Simulation summary

hydroxylated (0001) surface of wurtzite-type ZnO, bearing 5.6 bridging OH groups per square nanometre, reaction O-H* + SiH3(NiPr2) → O-SiH3* + HNiPr2 (first ligand exchange), 1.08 nm² simulation cell
functional: HSE06-D3(BJ)//r2SCAN+rVV10
remark: r2SCAN+rVV10 missed its lab check on barriers; a barrierless path may exist; a higher saddle may lie on the way; other bonds change too; the polar slab has an unscreened field
activation barrier (from the adsorbed state): 0.32 eV

amorphous InGaZnO_x (In/Ga/Zn molar ratio 3/1/1), O atom (of a hydroxyl; neighbours Zn at 1.94 Å (which has 4 O), In at 2.29 Å (5 O), In at 2.33 Å (6 O); H at 0.969 Å; 0.97 Å from the defect) at interstitial H (charge +1; as a hydroxyl; nearest metals Zn at 2.3 Å, Zn at 2.5 Å, In at 2.6 Å, In at 2.8 Å and In at 2.8 Å), broadening = 1 eV, energy calibrated to expt. ZnO peak
functional: LAK with a full core hole on r2SCAN geometries
remark: such values missed their lab check; a learned potential made the glass; includes a lasting rearrangement of the glass
onset of the O K-edge absorption (where the cross-section reaches 0.25 Mb): 533.22 eV
centroid of the O K-edge absorption (over 528 to 548 eV): 539.49 eV
peak energy of the O K-edge absorption (1st of 3 peaks): 535.4 eV
peak energy of the O K-edge absorption (2nd of 3 peaks): 538.1 eV
peak energy of the O K-edge absorption (3rd of 3 peaks): 545.1 eV

amorphous Ga-Zn-O with Ga:Zn = 1:1, O atom (bonded to 2 Ga and 2 Zn; 3.88 Å from the defect) at an O vacancy with one H 2.4 Å away (charge -1; as H on metal; the missing O was bonded to 1 Ga and 2 Zn; the metals nearest to the vacant site are Ga at 1.4 Å, Zn at 1.6 Å, Zn at 1.7 Å, Ga at 3.3 Å and Ga at 3.4 Å)
functional: LAK on r2SCAN geometries
remark: such values missed their lab check; a learned potential made the glass; metals trap two of the electrons; the sign means little, as η is near 1
quadrupole coupling C_Q of ¹⁷O: 2.48 MHz

N on O's site with added H near the interface of amorphous Al2O3 on β-Ga2O3(-201), 3.3 Å into the β-Ga2O3 from interface 1
functional: HSE06
remark: one site in one model; the passivant doesn't stay bonded at the defect
net spin moment (charge state +3): 1 μB
largest Hirshfeld spin of one atom, on N (charge state +3): 0.61 μB

wurtzite AlN, nearest-neighbor Y_Al–Nᵢ pair, charge 0, spin 1/2, about Cs symmetry, nucleus: Al with 4 N at 1.85 to 1.90 Å, 4.41 Å from the atom with the most spin, mean of 2 alike
functional: PBEsol on HSE06 geometries
quadrupole coupling eQVzz/h of ²⁷Al: 2.66 MHz
net spin on the atom (in its Voronoi cell): 0.002 electrons

amorphous In-Zn-O with In:Zn = 5:1, In atom (bonded to 5 O; 2.48 Å from the defect) at an O vacancy holding one H (charge -1; as H on metal; the missing O was bonded to 4 In; nearest metals In at 1.7 Å, In at 2.4 Å, In at 2.4 Å, In at 2.8 Å and Zn at 3.4 Å)
functional: HSE06 on r2SCAN geometries
remark: such values missed their lab check, which had only other elements; a learned potential made the glass; metals trap two of the electrons, and in HSE06 such forms are almost never as stable as charge +1
quadrupole coupling C_Q of ¹¹⁵In: 181 MHz

clean Ge(001)-2×1, reaction H2O(g) → OH* + H* (dissociative adsorption; OH goes to the Sn atom and H to the Ge atom) at neighbouring atoms of two dimers in one row (bare Ge and bare Sn), 2.56 nm² cell
functional: r2SCAN+rVV10
remark: this method missed its lab check on barriers
activation barrier (from the adsorbed state): 0.88 eV
transition-state energy (relative to the separated reactants): 0.20 eV
reverse barrier: 0.95 eV

H at an interstitial site in amorphous In-Sc oxide (In:Sc = 5:1 at. ratio), mean of the values at the individual sites
functional: r2SCAN
remark: a learned potential made the glass; not checked against measurements
lowest single-hop barrier (charge +1, the proton moves to another O): 0.60 eV

pristine platinum (111) substrate, N atom (in C6H18N3Ti; bonded to 2 C and Ti, and to Pt of the surface; one of 2 alike) of the adsorbed product of the step Ti(NMe2)4 → Ti(NMe2)3* + NMe2*, 0.94 nm⁻² coverage
functional: r2SCAN ΔSCF on r2SCAN+rVV10 geometries
remark: not checked against measurements; the program warned about the relaxation's electronic state; the product may have lower forms
core-level N 1s binding-energy shift (relative to N bonded to 2 C and Ti in gaseous Ti(NMe2)4, after adding the adsorbate-free surface's work function): 1.39 eV
initial-state part of the N 1s shift (relative to N bonded to 2 C and Ti in gaseous Ti(NMe2)4, after adding the adsorbate-free surface's work function): 3.84 eV
final-state (screening) part of the N 1s shift (relative to N bonded to 2 C and Ti in gaseous Ti(NMe2)4, after adding the adsorbate-free surface's work function): -2.45 eV

gaseous CoCp(NH3), name: ammine(cyclopentadienyl)cobalt
functional: CCSD(T)//ωB97X-D3(BJ)
remark: not checked against measurements; a structure keeps a stray imaginary mode; the ion is at best metastable; a dipole-bound anion wouldn't show in this basis
adiabatic electron affinity (the anion is in loosely held pieces): -0.60 eV

Fe_4/CoSi₂(111) (bare, Si-Co-Si-terminated), most favorable adsorption geometry found, cluster unreacted with the surface
functional: RPBE
remark: the same calculation in r2SCAN+rVV10 missed its lab check; its magnetic state differs between methods; the flat form isn't level
binding energy per atom against isolated adatoms (positive if bound): -0.52 eV
energy to detach one atom as an isolated adatom: -0.36 eV
energy per atom relative to the bulk metal: -0.04 eV
binding energy per atom against free atoms (positive if bound): 4.31 eV
energy to split into adsorbed clusters of 2 and 2 atoms: 1.00 eV

amorphous In-Ga-Zn oxide (In:Ga:Zn = 2:1:3), Zn atom (with a share of the trapped electrons; neighbours O at 2.02, 2.08 and 2.10 Å; nearest metal Zn at 2.43 Å; 1.63 Å from the defect) at an O vacancy (charge 0; the missing O was bonded to 1 In, 1 Ga and 2 Zn; nearest metals Zn at 1.6 Å, Zn at 1.6 Å, In at 2.0 Å, Ga at 2.3 Å and Zn at 3.3 Å)
functional: HSE06 on r2SCAN geometries
remark: such values missed their lab check; a learned potential made the glass
quadrupole coupling C_Q of ⁶⁷Zn: 21.9 MHz
field-gradient asymmetry η: 0.09

H₂SO₅-induced oxidation in water of the Si–Ge linkage in a Si(GeH₃)₃–GeH₃ cluster representing SiGe, 1 mol dm⁻³ preassociated etchant, 3 further water molecules treated explicitly, oxidation in one elementary step
functional: ωB97M-V/C-PCM//B3LYP-D4
remark: this method missed its lab check
Gibbs energy of the reactant complex relative to the separated reactants (25 °C): 37.5 kJ/mol
Gibbs energy of the product complex relative to the separated reactants (25 °C): -370.1 kJ/mol

diamond cubic Si (Fd3̄m, #227), substitutional Au next to a vanadium interstitial defect, charge -1, spin 3/2, about C3v symmetry, nucleus: Si with 4 Si at 2.36 to 2.43 Å and 1 V at 2.72 Å, 2.72 Å from the atom with the most spin, mean of 3 alike
functional: DD-PBE0 on HSE06 geometries
remark: sensitive to the k-mesh; the isotropic part lacks core polarization
isotropic ²⁹Si hyperfine coupling a: 4.65 MHz
axial ²⁹Si hyperfine coupling b (A∥ = a + 2b): -2.71 MHz

single Cu adatom at a square-microfacet (A-type) step on the Au(111) surface
functional: RPBE
remark: the same calculation in r2SCAN+rVV10 missed its lab check on barriers
hopping barrier on the upper terrace: 0.108 eV
hopping barrier along the step's foot: 0.508 eV
barrier for descending the step by a hop, from its upper edge: 0.318 eV
Ehrlich-Schwoebel barrier by a hop (descent saddle less terrace saddle): 0.133 eV
barrier for descending the step by exchange, from its upper edge: 0.130 eV
Ehrlich-Schwoebel barrier by exchange (descent saddle less terrace saddle): -0.054 eV

Al diffusion along the Σ13 (510)[001] symmetric tilt grain boundary in fcc Cu
functional: RPBE
remark: the same calculation in r2SCAN missed its lab check
activation energy including any defect formation (along [001]): 0.54 eV
activation energy including any defect formation (along [1-50]): 1.52 eV